Task: estimate the HSE06 on r2SCAN geometries result for Si (Fd-3m) doped with 0.781 at.% substitutional S (3.9×10²⁰ cm⁻³) (periodic array of neutral dopants, at the undoped r2SCAN lattice, no spin-orbit coupling) (remark: not checked against measurements; its carriers are neither clearly free nor bound).
Answer: calculated gap between the doped cell's filled and empty bands (at the sampled k-points) 0.157 eV